Computed values

crystal  symmetry  method  magnetic moment per atom [Bohr magnetons per atom]
tetragonal Fe$_2$CsSiAs  I4mm, no. 107  DFT-PBEsol  0.47